Simulation summary

crystal & space group & case & functional & remark & result \\
\hline
amorphous In-Ga-Zn-O (In:Ga:Zn = 3:2:1) & - & Zn atom (bonded to 5 O; to 4 O without the defect; 2.33 Å from the defect) at an O vacancy holding one H (charge +1; as H on metal; the missing O was bonded to 1 In, 1 Ga and 1 Zn; nearest metals Ga at 1.8 Å, In at 2.1 Å, Zn at 2.3 Å, Ga at 3.1 Å and In at 3.7 Å) & DFT (r2SCAN) & not checked against measurements; a learned potential made the glass; without the cell's charged background, about 0.2 eV higher per unit of positive charge; with the core hole its sign may differ & Zn 1s binding energy shift in the initial-state approximation, relative to the Zn mean in the pristine film 0.49 eV; initial-state ΔBE(Zn 1s) vs. the same atom without the defect 0.19 eV \\
a-InGaO (In:Ga = 1:1) & - & O atom (bonded to 4 In; to 3 In without the defect; 3.20 Å from the defect) at an O vacancy (charge +2; the missing O was bonded to 2 In and 1 Ga; nearest metals In at 1.9 Å, In at 2.3 Å, Ga at 2.6 Å, Ga at 3.1 Å and In at 3.2 Å) & LAK on r²SCAN geometries & such values missed their lab check; a learned potential made the glass & nuclear quadrupole coupling constant C_Q of ¹⁷O 2.83 MHz \\
amorphous In-Ga-Zn oxide (In:Ga:Zn = 1:1:2) & - & O atom (bonded to 2 In and 2 Zn; 3.05 Å from the defect) at an O vacancy holding two H (charge +2; as one H on metal and a hydroxyl; the missing O was bonded to 1 In, 1 Ga and 2 Zn; nearest metals Zn at 2.0 Å, Zn at 2.0 Å, In at 2.2 Å, Ga at 2.4 Å and Zn at 3.4 Å) & LAK on r²SCAN geometries & such values missed their lab check; a learned potential made the glass & nuclear quadrupole coupling constant C_Q of ¹⁷O -2.69 MHz \\
hydroxyl-covered monoclinic HfO$_2$(001) with 7.6 bridged OH groups per nm² & - & band of the bend of OH bonded to two Hf and Mo (the lower in wavenumber of 2 such; one mode per cell) at the reacting site before the step O-H* + O-MoO2Cl* → (O)2MoO2* + HCl (earlier: MoO2Cl2 binds at O-H and loses Cl as HCl), simulation cell of 1.1 nm² & DFT-PBEsol & not checked against measurements; less sure, as it couples to atoms that were held & per-cell infrared absorption intensity for light polarized normal to the surface 16 km/mol \\
a-InZnO (In:Zn = 1:1) & - & Zn atom (bonded to 5 O; to 4 O without the defect; 3.02 Å from the defect) at an O vacancy (charge +2; the missing O was bonded to 2 In and 2 Zn; nearest metals In at 2.2 Å, Zn at 2.3 Å, Zn at 2.5 Å, In at 2.7 Å and Zn at 2.9 Å) & HSE06 on r²SCAN geometries & such values missed their lab check; a learned potential made the glass; includes a lasting rearrangement of the glass & ⁶⁷Zn C_Q -20.7 MHz \\
formation of adsorbed H$_2$O from Ru(OH)* and H*, leaving Ru*, on Al/Ru-terminated RuAl(110) & - & - & r²SCAN+rVV10//rev-vdW-DF2 & the same calculation in rev-vdW-DF2 missed its lab check; the saddle is only one stage's, and another may be higher; DFT didn't follow the whole path; the slab's lower magnetic state isn't used & E$_a$ relative to separately adsorbed reactants 1.52 eV \\
(10$\bar{1}$4)-oriented CoCl$_2$ surface & - & reaction Co* + 2 Cl* + 2 HNMe2(g) → Co vacancy + Co(NMe2)2(g) + 2 HCl(g) at a top Co atom (originally bonded to 5 Cl), cell area 1.49 nm² & rev-vdW-DF2//r²SCAN+rVV10 & r2SCAN+rVV10 missed its lab check on which materials etch; its electronic state is in doubt & ΔE$_{rxn}$ per atom removed (overall reaction) 3.78 eV \\
a-InZnO (In:Zn = 1:5) & - & Zn atom (bonded to 4 O and 1 H; to 4 O without the defect; 1.76 Å from the defect) at interstitial H (charge -1; as H on metal; nearest metals Zn at 1.7 Å, Zn at 1.8 Å, Zn at 2.2 Å, Zn at 2.7 Å and Zn at 2.7 Å) & LAK on r²SCAN geometries & such values missed their lab check; a learned potential made the glass; usually not the lowest form at this charge & ⁶⁷Zn C_Q 18.8 MHz \\
initially clean (10$\bar{1}$0) surface of GaN after 4.1 N per nm² have each been replaced by 3 F & - & reaction N(surface) + 3 HF(g) → 3 F(surface) + NH3(g), cell area 0.99 nm² & rev-vdW-DF2//r²SCAN+rVV10 & not checked against measurements & average reaction energy from zero to this coverage -3.16 eV; incremental reaction energy, averaged from 3.0 per nm² up to this coverage -2.72 eV \\
(101) face of α-cristobalite SiO$_2$ bearing 2.4 –OSi(CH3)3 and 2.4 –OH groups per square nanometer & - & band of the antisymmetric Si-C stretch of CH3 bonded to Si (mixed with the rock of CH3 bonded to Si; 3 modes per cell), simulation cell of 1.6 nm² & rev-vdW-DF2 & not checked against measurements; one of several forms of this termination; less sure, as it couples to atoms that were held & per-cell infrared absorption intensity for light polarized normal to the surface 0.2 km/mol \\
In at the Σ13 (431) symmetric tilt grain boundary about [$\bar{1}$11] in bcc Mo & - & 1.01 nm² per solute atom & DFT (r2SCAN) & only its sign was checked against measurements & ΔW$_{sep}$ per solute atom (Rice-Wang), solute at the most stable site of either fracture surface, negative for embrittlement -1.67 eV; solute-induced change in work of separation, with the solute at its most stable site on either fracture surface -0.26 J/m^2 \\
V$_2$N & P$\bar{3}$1m & C at an interstitial site (C$_{\mathrm{i}}$), another low-energy site, C takes the site of one N and kicks it out, C with 6 V neighbors and 0.02 Å from the nearest ideal N site, host N off-lattice & DFT (r2SCAN) & - & Bader charge on C -1.86 e; Bader atomic volume of carbon 10.5 Å3 \\
fluorinated hexagonal wurtzite (P6_3mc) ZnO(10$\bar{1}$0) with 11.9 F/nm² & - & ligand transfer F* + SiI(CH3)3 → I* + SiF(CH3)3, which hands I to a top Zn atom (originally bonded to 4 F and 1 O), cell area 1.34 nm² & r²SCAN+rVV10 & the surface is metastable, as it has a lower form & r(I-Zn) at the TS, bond formed 2.80 angstrom; r(Si-F) at the TS, bond formed 2.19 angstrom; Si-I separation at the saddle point (bond broken in the reaction) 2.83 angstrom; F-Zn separation at the saddle point (bond broken in the reaction) 2.01 angstrom; lower bound on the imaginary frequency of the transition state 147 cm^-1 \\
the aqueous cleavage of the Si-O bond of Si(OSiH3)F2-OSiH3 (a cluster model of SiO2) by F⁻ & - & 2 further explicit waters, etchant at 1 mol/L, a second alternative to the lowest path found, associative path & LC-ωPBE-D3(BJ)/SMD//B3LYP-D4 & this method missed its lab check; rough, as a constrained structure stands in for a saddle & Δ‡G at 25 °C (greatest increase from the reactants or any preceding local minimum) 61.6 kJ mol⁻¹ \\
N on O's site with added F near the interface of amorphous SiO2 on amorphous InGaZnO4 (model 2) & - & 3.5 Å into the amorphous InGaZnO4 from interface 1 & hybrid DFT (HSE06) & one site in one model; includes a wider rearrangement of the stack; an unsure charge correction; not checked against measurements & F binding energy at fixed charge state q = +5 (free-atom reference, positive = bound) 1.11 eV; F binding energy at fixed charge state q = +4 (free-atom reference, positive = bound) 4.27 eV; F binding energy at fixed charge state q = +3 (free-atom reference, positive = bound) 4.19 eV; E$_b$(F) at E$_F$ = midgap of a-InGaZnO$_4$ (vs. free F atom, E$_b$ > 0 means bound) 2.79 eV \\
reaction Ni(acac)2* → Ni(CH3C(O)CHC(CH2)O)(acac)* + H* on Al-terminated Ni2Al3(10-11) & - & acac: acetylacetonate & optB88-vdW//rev-vdW-DF2 & the same calculation in rev-vdW-DF2 missed its lab check & reaction barrier measured from the adsorbed reactant 0.83 eV; transition-state energy relative to the gas-phase reactant -4.93 eV \\
a-InGaO (In:Ga = 1:5) & - & Ga atom (bonded to 5 O at 1.88 to 2.11 Å), pristine structure from quench run 4 & HSE06 on r²SCAN geometries & such values missed their lab check; a learned potential made the glass & NQCC C_Q for Ga-71 -11.8 MHz \\
the reaction Zr(CH3)2Cp2(g) + 2 SiH4(g) → ZrSi2(s) + CpH(g) + 7/2 C2H4(g) + 2 H2(g) & - & - & r²SCAN+rVV10//rev-vdW-DF2 & this method missed its lab check, putting depositions too far uphill & ZPE-uncorrected reaction energy (electronic energies only) 1.36 eV; thermodynamic driving force as ΔG of reaction at 200 °C, each gas at 1 bar -0.86 eV; thermodynamic driving force as ΔG of reaction at 300 °C, each gas at 1 bar -1.34 eV; thermodynamic driving force as ΔG of reaction at 400 °C, each gas at 1 bar -1.82 eV \\
TaN (1 1 0) surface & Fm$\bar{3}$m & 15.5 Å slab, a cut that shares one atomic plane's atoms between the two sides, with N outermost on one side and Ta on the other, reconstructed in a cell of 3.11 × 8.79 Å, on the side cut with Ta outermost, for the Ta atom 0.40 Å below the outermost atom & DFT (r2SCAN) & in r2SCAN the structure is unstable, or nearly so, even before it's strained; may depend on the slab's thickness; r2SCAN probably overstates the clean faces' magnetism; the clean faces are a reconstruction, which may need heat to form; the slab may have begun to change phase, so it may depend on the thickness; the slab has begun to turn into another phase & Bader effective charge Q 1.45 e; minimum Ta-N distance 1.97 angstrom \\
O vacancy close to the GaAs(110)/HfO$_2$ interface & - & 3.2 Å into amorphous HfO$_2$ from interface 1, the upper GaAs(110) face against HfO$_2$, site bonded to 4 Hf & DFT (r2SCAN) & one site in one model; the same calculation in HSE06 missed its lab check & E(+1/0) − E$_V$, with E$_V$ of GaAs 0.25 eV \\
diamond (C) & - & C-As pair (C$_{\mathrm{i}}$–As$_{\mathrm{C}}$), charge +2, spin 1/2, about Cs symmetry, nucleus: As with 4 C at 1.78 to 1.82 Å, part of the defect, 2.35 Å from the atom with the most spin & hybrid DFT (HSE06) & - & ⁷⁵As NQCC 44.2 MHz; quadrupole asymmetry parameter 0.15; Voronoi spin population of the atom 0.017 electrons; atomic s spin population ρ$_s$ (PAW sphere) -0.002 electrons; p-projected spin magnetization within the atom's PAW sphere -0.015 electrons; integrated d spin density inside the atomic PAW sphere 0.028 electrons \\
Si(100)-(2×1):H (one H per dimer atom) & - & reaction Si-H* + SiH3(NMe2) → Si-SiH3* + HNMe2 (ligand exchange on a hydrogen-ended surface), simulation cell of area 1.18 nm² & r²SCAN+rVV10 & not checked against measurements & reactant adsorption energy (negative if bound) -0.37 eV; reaction energy from separated reactants to separated products 0.09 eV; ΔE$_{rxn}$ from separated reactants to products still adsorbed on the surface -0.18 eV; gaseous product desorption energy 0.27 eV \\
CH$_2$OH adsorbed on Rh(211) with a precoverage of 2.8 CH$_2$CHCH$_2$ nm⁻² & - & A = 1.07 nm² & r²SCAN+rVV10//rev-vdW-DF2 & the same calculation in rev-vdW-DF2 missed its lab check on clean surfaces; the slab's lower magnetic state isn't used & formation energy (gas-phase references: CH$_4$, H$_2$O, H$_2$) 0.93 eV; change in adsorption energy relative to the clean surface (positive = weaker binding) 0.40 eV \\
hydroxyl-covered α-Al$_2$O$_3$(1$\bar{1}$02) bearing 4.1 bridging and 4.1 terminal OH per nm² & - & Si atom (in C3H9Si; bonded to 3 C, and to O of the surface) of reacted SiMe3Cl (split into C3H9Si (on O) and Cl (on Al)), adsorbed at an areal density of 0.82/nm² & PBEsol ΔSCF on r²SCAN+rVV10 geometries & not checked against measurements; other products may be lower & Si 2p3/2 binding energy shift relative to Si bonded to 3 C and one Cl in gas-phase SiMe3Cl -0.68 eV \\